With the Bethe-Salpeter equation (on r²SCAN's bands), we obtain for Li2AuCl3 [P2/c] a S_1 exciton binding energy (BSE) of 0.622 eV, a first bright exciton energy above S_1 of 376 meV, an energy of the first non-dark singlet exciton relative to the lowest singlet of 130 meV and a ΔE_ST of 837.3 meV.
Calculations on beryllium fluoride (BeF2) [Fd-3m] with the Bethe-Salpeter equation (on r²SCAN's bands) yield a S_1 exciton binding energy (BSE) of 2.504 eV and a first bright exciton energy above S_1 of 904 meV.
With the Bethe-Salpeter equation (on r²SCAN's bands), we obtain for barium zirconium tin oxide (Ba2ZrSnO6) [Fm-3m] a S_1 exciton binding energy (BSE) of 0.809 eV, a first bright exciton energy above S_1 of 455 meV, an energy of the first non-dark singlet exciton relative to the lowest singlet of 455 meV, a total oscillator strength per unit volume of the lowest-energy bright exciton of 6.47 per nm³, a f_osc (first bright exciton, optimal polarization) of 6.5 per nm³ and a ΔE_ST of 169.6 meV.
Calculations on Cs3SbS4 [Cmc2_1] (gap: HSE06) with the Bethe-Salpeter equation (on r²SCAN's bands) yield a S_1 exciton binding energy (BSE) of 1.475 eV, a first bright exciton energy above S_1 of 494 meV, an energy of the first non-dark singlet exciton relative to the lowest singlet of 494 meV, a total oscillator strength per unit volume of the lowest-energy bright exciton of 0.23 per nm³, a f_osc (first bright exciton, optimal polarization) of 0.7 per nm³ and a ΔE_ST of 337.3 meV.
Calculations on sodium silver chloride (Na4Ag3Cl7) [R-3m] (gap: HSE06) with the Bethe-Salpeter equation (on r²SCAN's bands) yield a S_1 exciton binding energy (BSE) of 0.511 eV, an energy of the first non-dark singlet exciton relative to the lowest singlet of 448 meV and a ΔE_ST of 42.3 meV.